First-principles data

Formula  Symmetry  Case  Theory  Remark  Result
the gas-phase reaction PtF4 → PtF3 + F  -  -  r2SCAN-D4//PBE0-D3(BJ)  not checked against measurements; spin-orbit coupling is treated only roughly  298 K enthalpy of reaction 337.5 kJ mol⁻¹
clean (110) surface of RuAl  -  Si atom (bonded to H and 3 N) of intact adsorbed SiH(NMe2)3, θ = 1.00 nm⁻²  r2SCAN on r2SCAN+rVV10 geometries  at best metastable, as a reacted form is lower; the hole is probably overscreened in this small cell  Bader charge on Si in the core-hole state, including the charge of the hole 2.51 e; screening electrons gained by the adsorbate with the core hole (Bader count, which overstates charge transfer) 0.52
amorphous In-Ga-Zn oxide (In:Ga:Zn = 2:1:2)  -  In atom (neighbours O at 2.00, 2.05, 2.08 and 2.10 Å; nearest metal Ga at 3.39 Å; 3.41 Å from the defect) at interstitial H (charge 0; as H on metal; nearest metals Zn at 1.7 Å, Ga at 3.0 Å, Zn at 3.4 Å, In at 3.4 Å and In at 3.5 Å)  LAK on r2SCAN geometries  a learned potential made the glass; the structure isn't a minimum in HSE06; this form is never the stable one in HSE06  site-projected s spin magnetisation (PAW sphere) -0.001 electrons; α minus β p-electron population in the atom's PAW sphere -0.001 electrons; d-projected spin population within the atomic PAW sphere 0.000 electrons
amorphous Al2O3 surface with an OH density of 7.2 nm⁻²  -  reaction O-H* + BuCHCH2 → O-(BuCHCH2·H)* (BuCHCH2 = 1-hexene), 1.11 nm² periodic slab model  r2SCAN+rVV10  not checked against measurements; one patch of a glass that a learned potential made; the slab has a lower form  ΔE_rxn (separated reactants → adsorbed products) -1.01 eV
aqueous half-reaction [RuF3(OH)2(H2O)]⁻ + H⁺ + e⁻ ⇌ [RuF3(OH)(H2O)2]⁻  -  -  r2SCAN-D4/SMD//B3LYP-D4 with 12 explicit outer waters  the method's mean absolute error on like measurements is 0.30 V  standard reduction potential on the SHE scale 0.22 V
the gas-phase ion-pair formation e⁻ + (SiCl3)2O → SiCl3OSiCl2⁺ (rearranged) + Cl⁻ + e⁻  -  parent molecule: hexachlorodisiloxane  PBE0-D3(BJ)//ωB97X-D3(BJ)  not checked against measurements  thermochemical onset at 0 K 8.35 eV
SiCl3OC(CH3)(CHC(CH3)(O))* → acac* + SiCl3* on the Si-terminated CoSi2(111) surface  -  acac: acetylacetonate  harmonic transition-state theory on RPBE//rev-vdW-DF2  DFT didn't follow the whole path  log10 of the reverse rate constant in s⁻¹ at 300 °C, per site at unit coverages -9.3; log10 of the reactive sticking coefficient at 300 °C -26.1
unimolecular decomposition SeBr3⁻ → Br + SeBr2⁻ in vacuum  -  -  ωB97M-V//ωB97X-D3(BJ)  not checked against measurements  ΔE_diss(0 K) 2.03 eV
bilayer of GaSe-type In2SSe (S-In-In-Se from the bottom) on InSe with its upper layer shifted 5/6 of the cell's long diagonal from AbbA AbbA stacking  -  sites lettered from the bottom, anions in capitals, strained to a common lattice, AbbA BccB is at 1/3  r2SCAN+rVV10  not checked against measurements  ΔE_stack w.r.t. AbbA BccB 57.74 meV per unit cell; vertical distance between the nearest atomic planes of adjacent layers 3.502 Å; potential step ΔV (upper minus lower vacuum) 166.5 mV
TaBr5 on Al-terminated Al3Ta(110)  -  -  r2SCAN+rVV10//rev-vdW-DF2  the same calculation in rev-vdW-DF2 missed its lab check  adsorption energy (negative values indicate binding) -2.64 eV; ΔEf (vs. Ta(s), HBr(g), H2(g)) -6.78 eV
gas-phase dissociative electron attachment e⁻ + GaCl3(PMe3) → GaCl2(PMe3) + Cl⁻  -  -  r2SCAN-D4//ωB97X-D3(BJ)  not checked against measurements  thermochemical onset at 0 K 0.85 eV
diamond-cubic Ge  Fd-3m  Cu on Ge's site, charge -3, no free-carrier scattering  r2SCAN + T-matrix and Boltzmann transport  this method missed its lab check on dopants that give free carriers; sensitive to a small gap between the defect's levels  defect concentration at which κ_latt(300 K) is 10% below its defect-free value 1.5e+19 per cm³; defect concentration at which κ_latt(300 K) is 50% below its defect-free value 2.6e+20 per cm³